{"formula": "TaN", "sg": "Fm-3m", "case": "(110) surface, 15.5 Å slab, a cut that shares one atomic plane's atoms between the two sides, with N outermost on one side and Ta on the other, reconstructed in a cell of 3.11 × 8.79 Å, on the side cut with N outermost, for the N atom 1.52 Å below the outermost atom", "xc": "DFT (r2SCAN)", "remark": "in r2SCAN the structure is unstable, or nearly so, even before it's strained; may depend on the slab's thickness; r2SCAN probably overstates the clean faces' magnetism; the clean faces are a reconstruction, which may need heat to form; the slab may have begun to change phase, so it may depend on the thickness; the slab has begun to turn into another phase", "QTAIM atomic charge [e]": -1.55, "closest N-Ta contact [angstrom]": 1.942}